Formula & Symmetry & Case & Functional & Remark & Result \\
\hline
bare Mo(110) surface & - & reaction MoCl5 → MoCl4* + Cl* (dissociative adsorption), surface supercell of 1.12 nm² & rev-vdW-DF2//r²SCAN+rVV10 & not checked against measurements; other bonds change too & reaction energy with the separated reactants as the zero of energy, to the product -7.17 eV \\
amorphous InGaZnO4 of low density (4.75 g/cm³) & - & O atom (bonded to 1 Ga and 2 Zn at 1.81 to 1.99 Å), defect-free, quenched sample 6 & HSE06 on r²SCAN geometries & such values missed their lab check; a learned potential made the glass & ¹⁷O quadrupolar coupling constant C_Q 5.58 MHz \\
OH-terminated amorphous SiO2 (4.1 OH nm⁻²) & - & intact adsorbed butanal, adsorbed at a surface density of 0.69 × 10¹⁴ per cm² & r²SCAN on r²SCAN+rVV10 geometries & one small patch, and a learned potential made the glass; the surface is metastable, as it has a lower form; at best metastable, as a reacted form is lower & E_vac(with adsorbate) − E_vac(without adsorbate) 0.21 eV \\
aluminum-doped wurtzite Ga0.75Sc0.25N (8.33% of cation sites) & - & stress-free, Ga32Sc12Al4N48 SQS supercell, one configuration, monodomain & HSE06 & not checked against measurements & piezoelectric coefficient e33 1.54 C/m2; piezoelectric coefficient e31 -0.52 C/m2; piezoelectric coefficient e15 -0.26 C/m2; clamped-film piezoelectric coefficient e31,f -1.20 C/m2 \\
elementary step Al(CH3)3Cl* + ScCl2* → Al(CH3)2Cl* + Sc(CH3)Cl2* on Al/Sc-terminated Al3Sc(111) & - & - & harmonic transition-state theory on rev-vdW-DF2 & this method missed its lab check on barriers; an adsorbate has partly split; the saddle is only one stage's, and another may be higher; DFT didn't follow the whole path & 200 °C forward rate constant per site at unit coverages, log10(k/s⁻¹) 10.7; 300 °C forward rate constant per site at unit coverages, log10(k/s⁻¹) 11.0; 400 °C forward rate constant per site at unit coverages, log10(k/s⁻¹) 11.2 \\
amorphous In-Ga-Zn oxide (In:Ga:Zn = 1:2:1) & - & Ga atom (neighbours O at 1.85, 1.88, 1.89 and 1.92 Å; nearest metal Zn at 2.77 Å; 2.91 Å from the defect) at an O vacancy (charge +2; the missing O was bonded to 1 In and 2 Ga; nearest metals In at 1.8 Å, Ga at 2.1 Å, Ga at 2.9 Å, Zn at 3.2 Å and Ga at 3.3 Å) & LAK on r²SCAN geometries & such values missed their lab check; a learned potential made the glass & ⁷¹Ga quadrupolar coupling constant C_Q 13.9 MHz; η (EFG) 0.21 \\
La3Ni2B2N3 & I4/mmm & r2SCAN structure & LAK + Boltzmann transport with a constant relaxation time & the same calculation in r2SCAN missed its lab check on Hall coefficients for a constant mean free path; so anisotropic that a polycrystal's value can lie far from the mean & ordinary Hall coefficient for B ∥ a and ωcτ ≪ 1 at 295 K (RH < 0 for electrons) -5.31 ×10⁻¹⁰ m³/C; low-field ordinary RH (295 K, H ∥ c) -1.68 ×10⁻¹⁰ m³/C; ordinary Hall coefficient R0 in the weak-field limit at 295 K, averaged over directions (negative for electron-like carriers) -4.10 ×10⁻¹⁰ m³/C \\
one Cs atom on free-standing pristine monolayer 1T-HfSe2 & - & - & rev-vdW-DF2 on r²SCAN+rVV10 geometries & not checked against measurements; may not be converged & permeation barrier across the sheet, referenced to the landing site 6.97 eV \\
an isolated pair of neutral Sb and I atoms & - & lowest electronic state found, head-on collision, by centre-of-mass energy & scalar-relativistic ωB97M-V & not checked against measurements & minimum internuclear distance at a collision energy of 1 eV 2.135 angstrom; minimum internuclear distance at a collision energy of 3 eV 2.040 angstrom; minimum internuclear distance at a collision energy of 10 eV 1.848 angstrom; minimum internuclear distance at a collision energy of 30 eV 1.598 angstrom; minimum internuclear distance at a collision energy of 100 eV 1.282 angstrom; minimum internuclear distance at a collision energy of 300 eV 1.013 angstrom \\
ZrO2:La (Pca2₁, La on 12.5% of cation sites, 3.12% of O sites vacant for charge balance), dopants filling adjacent (010) cation planes in turn & - & zero stress, Zr28La4O62 supercell, single domain, axis 1 ∥ long axis, axis 3 ∥ P (fluorite reference) & LDA & not checked against measurements; linear only in small strains & elastic tensor component C44 79 GPa; elastic tensor component C55 51 GPa; elastic tensor component C66 82 GPa \\
initially bare Cu(110), then modified (added Cl: 2.8 per nm²) & - & recoil ejection of Cl from the surface, kick along the outward normal to the Cl atom, which has 2 Cl-Cu bonds to the surface and is outermost, 0.72 nm² cell at 0 K, one trajectory after a recoil of 4.061 eV & r²SCAN molecular dynamics & - & ΔPE at 13 fs 0.82 eV; ΔPE at 24.46 fs 1.68 eV; ΔPE at 41.22 fs 2.49 eV; ΔPE at 62.52 fs 3.03 eV; ΔPE at 84.13 fs 3.29 eV; ΔPE at 115.39 fs 3.41 eV \\
gaseous ZnMe(NSi2H6) & - & name: (disilylamido)(methyl)zinc & binary-encounter-Bethe (BEB) theory on Hartree-Fock orbitals with an ωB97M-V threshold & not checked against measurements & rate coefficient for ionization by electron impact (Maxwell–Boltzmann distribution, k_BT_e = 2 eV) 3.6e-16 m³/s; rate coefficient for ionization by electron impact (Maxwell–Boltzmann distribution, k_BT_e = 3 eV) 3e-15 m³/s; rate coefficient for ionization by electron impact (Maxwell–Boltzmann distribution, k_BT_e = 5 eV) 2e-14 m³/s; rate coefficient for ionization by electron impact (Maxwell–Boltzmann distribution, k_BT_e = 10 eV) 1.1e-13 m³/s \\
silicon nitride cluster model Si(NH2)2F-NH2 in the second intermediate state of its Si–N bond-breaking reaction with HF in water & - & 3 further explicit waters, etchant at 1 mol/L, associative path; at this point: adduct & ωB97M-V/SMD//B3LYP-D4 & - & WBI of the Si–N bond to the leaving group 0.42; IAO partial charge of the central Si 1.87 e; IAO charge q(N) of the leaving atom -0.78 e \\
pristine AlN (10-10) facet & - & Cl atom (in AlCl2; bonded to Al) of reacted AlCl3 (split into AlCl2 (on Al and N) and Cl (on Al)), adsorbed at a surface density of 1.08 × 10¹⁴ per cm² & HSE06 ΔSCF on r²SCAN+rVV10 geometries & not checked against measurements; other products may be lower & Cl 2p3/2 BE shift (reference: Cl attached to Al in AlCl3 vapor) -1.72 eV \\
near-interfacial O_i defect in an a-HfO2/a-InGaZnO4 stack & - & 1.4 Å from interface 1 in a-InGaZnO4, bonded to 1 O for q = +2 and to 1 Ga + 3 Zn for q = -2 & r²SCAN & one site in one model; a metastable level in HSE06; the glass itself may hold the carrier; the defect moves or rebonds away from this site; the same calculation in HSE06 missed its lab check & ε(+1/0) − E_VBM, a-InGaZnO4 0.05 eV \\
amorphous mixed oxide of indium, gallium and zinc in the atomic proportions 3:1:2 & - & nearest metal to an H on metal at an O vacancy holding one H (charge -1; with two electrons trapped on metals) & HSE06 on r²SCAN geometries & such values missed their lab check; a learned potential made the glass; some sites may ionize in a larger cell; most sites are probably less stable than at charge +1 & zinc-67 quadrupolar coupling magnitude C_Q averaged across 4 sites where the atom is zinc 19.5 MHz; smallest absolute ⁶⁷Zn quadrupole coupling constant C_Q among 4 sites occupied by Zn 15.4 MHz; highest absolute value of C_Q(⁶⁷Zn) across 4 Zn-occupied sites 22.3 MHz; standard deviation (1σ) of the magnitude of the ⁶⁷Zn quadrupolar coupling constant C_Q over 4 Zn sites 2.9 MHz \\